* HfZrS2Se2 (Pm), sheet, 1 layer: rVV10 hole mass (harmonic mean over directions) 0.214 m_e
* Hf<sub>2</sub>N<sub>2</sub>Se (Immm): MS2 hole mass (harmonic mean over directions) 0.380 m_e
* Rb2PdBr4Cl2 (I4/mmm): DFT-LDA (remark: doubtful) hole mass (harmonic mean over directions) 1.111 m_e
* SnGeSb4Te8 (C2/m), sheet, 1 layer: DFT-LDA hole mass (harmonic mean over directions) 0.422 m_e
* InGaS<sub>2</sub>Se (Cm): r²SCAN hole mass (harmonic mean over directions) 0.898 m_e
* Ca2ZnO3 (Cmc21): DFT-LDA (remark: doubtful) hole mass (harmonic mean over directions) 2.075 m_e
* double perovskite Ca<sub>2</sub>AlNbO<sub>6</sub>: vdW-DF3-opt2 (remark: doubtful) hole mass (harmonic mean over directions) 3.525 m_e
* cesium potassium indium bromide CsK<sub>2</sub>InBr<sub>4</sub> (I4/mmm): GGA-PBEsol hole mass (harmonic mean over directions) 0.444 m_e, shear modulus (Hill average) 6.71 GPa, Young's modulus (Hill average) 17.64 GPa, elastic constant C11 36.33 GPa, elastic constant C12 4.76 GPa, elastic constant C13 5.45 GPa